Calculated properties

When a carbon-on-oxygen substitution in Cu2O in Pn-3m, No. 224 is calculated with DFT (r2SCAN), the dNN(C–Cu) at q = -2 is 1.82 angstrom and the carbon displacement from the lattice site in the -2 charge state is 0.02 angstrom.